First-principles data

Cu_5 on Si(100)-(2×1) fully terminated by Cl at one Cl per dimer atom, most stable configuration found, no reaction with the surface | r2SCAN+rVV10 (remark: this method missed its lab check; an atom lies within the surface; rests on an intact structure that is metastable against reacting with the surface) | splitting energy into 3-atom + 2-atom adsorbed clusters 0.95 eV